Calculations on In3Al2As2NP2 [Cm, monoclinic] with HSE06 hybrid DFT yield a mixing energy relative to In3Al2N3P2 and In3Al2As3P2 in the Cm structure of 6.634 meV per atom.